Computed values

At the PBEsol level, SnSi7 (R3) (+3% biaxial strain in the (0001) plane) shows a volume of 20.0 Å³ per atom.